Compound & Space group & Case & Functional & Remark & Result \\
\hline
Ti5Cu3Al2 & P3m1 & neutral Al antisite on the Ti site (site 2 of 5), 40-atom supercell & r2SCAN meta-GGA & - & density of states within about 0.4 eV of the Fermi energy 0.730 states/eV per atom \\
Sr2AuGa4Ge3 & P-4m2 & substitutional Cd impurity at the Au site, 1 out of 4 & DFT (PBEsol) & - & density of states within about 0.4 eV of the Fermi energy 0.314 states/eV per atom \\
Rb2Ni3S4 (110) & Fmmm & thickness t = 5.0 Å & r²SCAN+rVV10 & - & ionisation energy 3.05 eV \\
CaSc2O4 (calcium scandium oxide) & Cmcm & substitutional Cd impurity at the Ca site, 1 out of 6 & HISS & - & calculated largest E_g near the Fermi energy 5.441 eV; calculated HOMO-LUMO gap 5.441 eV \\
RbBaBr3 & Pmmn & - & PBEsol+D3(BJ) & - & atomic volume 36.4 Å^3/atom \\
ullmannite-type IrSbSe (001) & - & thickness t = 6.2 Å & vdW-DF-cx & - & CBM depth below vacuum 4.50 eV \\
Zr2RhAu6 & C2/m & (001) surface, 18.7 Å film & HSE06 hybrid DFT & doubtful: it includes the strain energy of another functional's geometry & surface formation energy 1.60 J/m² \\
Ti4GeC2S & Amm2 & - & PBEsol+DMFT & - & maximum dynamically screened moment of a d shell in the paramagnetic state 0.067 Bohr magnetons; highest instantaneous on-site magnetic moment of the d electrons 1.561 Bohr magnetons; mass enhancement factor 1.108 \\